DFT results

GaIn4P3Sb2 (No. 160), under 2 GPa
functional: HISS
volume per atom: 26.8 Å^3/atom

InAgC4N4 (No. 215)
functional: PBEsol
lowest zone-center optical phonon frequency (negative if imaginary): 38.86 cm⁻¹
mean clamped-ion dielectric constant: 2.337
n∞ (orientational average): 1.529
linear birefringence (e-ray index minus o-ray index): 0.000

cristobalite-type PNO (No. 24), biaxially strained by -3% in the (010) plane
functional: r2SCAN
d_max from N to its first coordination shell: 1.559 angstrom
strain perpendicular to the (010) plane: 0.228 %

CuW4 (No. 87)
functional: r²SCAN+SOC
formation energy: 0.33 eV per atom

SiO2 (No. 9), biaxially strained by +0.8% in the (010) plane
functional: PBEsol
E_strain: 0.436 meV per atom
half-trace of the in-plane stress tensor (compression negative): 0.568 GPa

Ga3Cu6SrBa2 (No. 12)
functional: HISS
remark: doubtful
D(E) averaged from about 0.4 eV below to about 0.4 eV above EF: 0.448 states/eV per atom

WVSe2Te2 (No. 156)
functional: rVV10
bulk elastic modulus: 42 GPa

orthorhombic NiGe (No. 62), biaxially strained by -1% in the (001) plane
functional: PBEsol
lowest zone-center optical phonon frequency (negative if imaginary): 105.2 cm⁻¹